Crystal	Space group	Functional	Result
tetragonal LiFeP	P4/nmm	DFT (r2SCAN)	magnetization M 0.00 μ_B/atom
hexagonal YNi4Cu (0001) surface	P6/mmm	RPBE	nitrogen adsorption energy calculated with the RPBE functional -0.45 eV
⅓ Cl + ⅓ F + ⅓ H on diamond (111) at −2% strain	-	VASP (HSE06)	ionization energy I 6.66 eV; electron affinity χ_s 1.32 eV
Si: silicon with 3 B added and 4 Si removed, in charge state −1, structure ead837	-	our DFT code (PBEsol)	net change in energy since the start -0.94 eV